{"compound": "Mg2CuInSe4", "space_group": "Cm", "method": "HSE12s", "atomic volume [Å^3/atom]": 25.7}
{"compound": "Zr8Pt2AgAu", "space_group": "I4/mmm", "system": "-2.4% biaxial strain in the (100) plane", "method": "MACE-MPA-0 (machine-learned potential)", "remark": "without LO-TO splitting", "highest phonon wavenumber at q = 0 (without LO–TO splitting) [cm^-1]": 221}
{"compound": "MgAgZn", "space_group": "Imma", "method": "SCAN", "atomic volume [Å^3/atom]": 17.0}
{"compound": "In3Ga2AsBi4", "space_group": "Imm2", "method": "DFT-r2SCAN", "atomic volume [Å^3/atom]": 33.8}
{"compound": "rock-salt TlBr", "space_group": "Fm-3m", "method": "DFT-r2SCAN", "calculated minimum direct energy gap [eV]": 2.509, "experiment": "TlBr (Pm-3m): smallest direct gap 3.02 eV"}
{"compound": "ZnGa2SnN4", "space_group": "I-4", "method": "DFT-r2SCAN", "minimum optical phonon frequency ω_min at the Γ point (imaginary modes negative) [cm^-1]": 161.0, "Tr(κ_L)/3 at 300 K [W/(m·K)]": 61.48, "300 K lattice thermal conductivity (LTC) transverse to the c axis [W/(m·K)]": 61.12, "phonon thermal conductivity along the c-axis at 300 K [W/(m·K)]": 62.20, "isotopically pure lattice thermal conductivity κ_pure at 300 K, averaged over x, y and z [W/(m·K)]": 69.04}
{"compound": "PbZnSSe", "space_group": "P3m1", "method": "PET-OMAD-S (machine-learned potential)", "minimum optical phonon frequency ω_min at the Γ point (imaginary modes negative) [cm^-1]": 49.30}
{"compound": "TaW3", "space_group": "P4/mmm", "method": "AM05+SOC", "remark": "doubtful: it includes the strain energy of another functional's geometry", "formation energy [eV/atom]": -0.07}
{"compound": "CaGa2Sb2O7", "space_group": "R32", "method": "DFT-r2SCAN", "remark": "without LO-TO splitting", "highest phonon wavenumber at q = 0 (without LO–TO splitting) [cm^-1]": 874}
{"compound": "Ti2WNi", "space_group": "Fm-3m", "method": "DFT-HSE06", "minimum optical phonon frequency ω_min at the Γ point (imaginary modes negative) [cm^-1]": 198.5}
{"compound": "Co3NiMn4", "space_group": "Im-3m", "method": "r2SCAN+rVV10", "mean density of states in a window of roughly ±0.2 eV centred on E_F [states/eV per atom]": 0.614, "spin polarisation of the electronic states near the Fermi level [%]": 83.57, "maximum local spin moment [μB]": 3.269}
{"compound": "Cu2In", "space_group": "C2/c", "system": "+2.4% (010) biaxial strain", "method": "HSE12s", "mean density of states in a window of roughly ±0.2 eV centred on E_F [states/eV per atom]": 0.247, "total energy per atom referenced to zero strain [meV atom⁻¹]": 6.898, "avg. in-plane stress (+ = tension) [GPa]": 3.031}